Formula, Space group, System, Functional, Remark, Result
LaAsP2, C2/m, -1.5% biaxial strain in the (010) plane, DFT (PBEsol), -, average DOS within approximately ±0.2 eV of the Fermi level 0.360 states/eV per atom; strain energy 4.032 meV/atom; average of the two in-plane principal stresses (tension taken as positive) -2.150 GPa
CuGaO2, P3m1, at 6 GPa, PBE+D3, "doubtful: the average over energy may be far from the value at the Fermi level itself, and can even change the other way", average DOS within approximately ±0.2 eV of the Fermi level 0.378 states/eV per atom
Nb2FeNaO6, No. 123, P = 10 GPa, LDA+U, -, average DOS within approximately ±0.2 eV of the Fermi level 0.364 states/eV per atom; spin polarization near the Fermi level -43.27 %; maximum spin magnetic moment on a single atom 3.440 Bohr magnetons
ZrTiCN, No. 123, -, revTPSS, -, average DOS within approximately ±0.2 eV of the Fermi level 0.321 states/eV per atom; mean carrier speed at the Fermi energy 6.271 10⁵ m/s
AlCu2Ir, No. 160, -, DFT (PBEsol), -, average DOS within approximately ±0.2 eV of the Fermi level 0.450 states/eV per atom
Sn2CdAu, No. 164, -, PBE+D3, -, average DOS within approximately ±0.2 eV of the Fermi level 0.372 states/eV per atom
Ag2CrTi2, No. 139, P = 7.5 GPa, DFT (PBEsol), -, average DOS within approximately ±0.2 eV of the Fermi level 0.777 states/eV per atom; spin polarization near the Fermi level 16.79 %; maximum spin magnetic moment on a single atom 3.280 Bohr magnetons
ordered Sn0.125Si0.875, No. 156, uniaxial strain ∥ [0001]: +3.6%, BLYP, -, average DOS within approximately ±0.2 eV of the Fermi level 0.100 states/eV per atom
bcc metallic silver, -, -, LAK, doubtful, average DOS within approximately ±0.2 eV of the Fermi level 0.271 states/eV per atom
Sn4Ga, No. 68, -, DFT (PBE), doubtful, average DOS within approximately ±0.2 eV of the Fermi level 0.551 states/eV per atom
1T-molybdenum(IV) telluride, No. 164, -, DFT-LDA, -, average DOS within approximately ±0.2 eV of the Fermi level 0.390 states/eV per atom
ordered Hf0.5Zr0.5N, No. 187, with the lattice vectors of HfNbN2, DFT (PBEsol), -, average DOS within approximately ±0.2 eV of the Fermi level 0.284 states/eV per atom; mean carrier speed at the Fermi energy 5.153 10⁵ m/s